Computed values

Formula & System & Functional & Remark & Work function with the adsorbate [eV] \\
\hline
pristine molybdenum (110) substrate & reacted SiCl2 (split into Si (on Mo) and 2 × Cl (on Mo)), adsorbate coverage of 0.89 per nm² & r2SCAN on r2SCAN+rVV10 geometries & other products may be lower & 4.62 \\
bare NiAl(110) & reacted H2O2 (split into 2 × OH (on Al and Ni)), coverage 1.08 per nm² & r2SCAN on r2SCAN+rVV10 geometries & other products may be lower & 3.73 \\
0.25 ML O(hcp)/Ru(0001)-(2×2) & intact adsorbed TiCl4, adsorbate coverage of 0.99 per nm² & r2SCAN on r2SCAN+rVV10 geometries & partly dissociated, with a bond stretched by over 18%; at best metastable, as a reacted form is lower; a bond of the surface opens & 5.80 \\
bare NiSi(010), in the setting Pnma, whose b is the shortest axis & reacted N2O (split into N2 (on Ni) and O (on Si)), coverage 0.89 per nm² & r2SCAN on r2SCAN+rVV10 geometries & the thin slab distorts; the surface is metastable, as it has a lower form; other products may be lower & 4.93 \\
pristine copper (111) substrate & intact adsorbed Me2NNH2, adsorbate coverage of 1.14 per nm² & r2SCAN on r2SCAN+rVV10 geometries & - & 3.17 \\
Ir(111)-(2×2)-O (θ = 1/4, fcc sites) & intact adsorbed MgCp2, adsorbate coverage of 0.98 per nm² & r2SCAN on r2SCAN+rVV10 geometries & partly dissociated, with a bond stretched by over 18% & 4.11 \\
bare TiN(100) & intact adsorbed (benzene)(1,3-cyclohexadiene)ruthenium, coverage 0.86 per nm² & r2SCAN on r2SCAN+rVV10 geometries & partly dissociated, with a bond stretched by over 18% & 2.96 \\
pristine tungsten (110) substrate & reacted EtI (split into C2H5 (on W) and I (on W)), adsorbate coverage of 0.88 per nm² & r2SCAN on r2SCAN+rVV10 geometries & other products may be lower & 4.02 \\
clean RuAl(110) surface & intact adsorbed Ti(NMe2)4, adsorbate coverage of 1.00 per nm² & r2SCAN on r2SCAN+rVV10 geometries & - & 3.39 \\
pristine aluminum (111) substrate & reacted WF6 (split into F5W (on Al) and F (on Al)), adsorbate coverage of 0.91 per nm² & r2SCAN on r2SCAN+rVV10 geometries & other products may be lower & 5.22 \\
pristine platinum (111) substrate & adsorbed product of the step RuO4 → RuO3* + O*, adsorbate coverage of 0.94 per nm² & r2SCAN on r2SCAN+rVV10 geometries & the program warned about the relaxation's electronic state; the product may have lower forms & 6.02 \\
pristine cobalt (0001) substrate & intact adsorbed O2, adsorbate coverage of 1.19 per nm² & r2SCAN on r2SCAN+rVV10 geometries & at best metastable, as a reacted form is lower & 5.38 \\